DFT results

compound & space group & system & functional & remark & formation energy (EF = Eg/2) [eV] \\
\hline
rock-salt CaSe & Fm-3m & Na on Ca's site, in the growth that favours it most & r2SCAN+rVV10 with HSE06 band edges & further charges may be stable & -0.35 \\
Nb9O21(PO4) & I-4, #82 & interstitial lithium, in the growth that favours it most & r2SCAN with HSE06 band edges & further charges may be stable; By its imaginary polar vibration the perfect crystal would distort at 0 K, and these numbers are for the undistorted form & -1.19 \\